First-principles data

r²SCAN+rVV10//rev-vdW-DF2 run on BH2 on ruthenium(0001) with a Me-amd precoverage of 3.1 per nm², 1.59 nm² cell, Me-amd: N,N'-dimethylacetamidinate (remark: the same calculation in rev-vdW-DF2 missed its lab check on clean surfaces; the clean surface's cell may differ in width) finished: coverage-induced change in adsorption energy from the clean surface (positive if weaker) = 0.34 eV
rev-vdW-DF2 run on adsorbed Rh(C2H4)2(acac) on rhodium (211) carrying 5.6 CH3/nm², 1.78 nm² cell, acac: acetylacetonate (remark: this method missed its lab check on clean surfaces; it binds differently on the clean surface) finished: coverage-induced change in adsorption energy from the clean surface (positive if weaker) = 1.82 eV
optB88-vdW//rev-vdW-DF2 run on CH2 adsorbed on a (110) molybdenum surface already carrying 2.3 acetylacetonate groups per square nanometer, 1.75 nm² cell, acac: acetylacetonate (remark: the same calculation in rev-vdW-DF2 missed its lab check on clean surfaces; the layer rearranges into a lower form than its reference; the clean surface's cell may differ in width) finished: coverage-induced change in adsorption energy from the clean surface (positive if weaker) = 0.25 eV
optB88-vdW//rev-vdW-DF2 run on HCOOH adsorbed on a (211) iridium surface already carrying 1.6 acetylacetonate groups per square nanometer, 1.82 nm² cell, acac: acetylacetonate (remark: the same calculation in rev-vdW-DF2 missed its lab check on clean surfaces; the layer rearranges into a lower form than its reference; the search may have missed a lower arrangement of the layer; the clean surface's cell may differ in width) finished: coverage-induced change in adsorption energy from the clean surface (positive if weaker) = 0.08 eV